{"compound": "Rb2PbMnI6", "space_group": "R-3", "method": "r2SCAN+U+rVV10", "computed Eg [eV]": 2.6}
{"compound": "Au5Sb", "space_group": "P-62m", "method": "r2SCAN meta-GGA", "computed Eg [eV]": 0.0}
{"compound": "TlAcO3", "space_group": "P2_1/m", "method": "HSE06 hybrid DFT", "computed Eg [eV]": 2.4}
{"compound": "Hf4V2Ga3C3", "space_group": "C2/c", "method": "r2SCAN meta-GGA", "computed Eg [eV]": 0.0}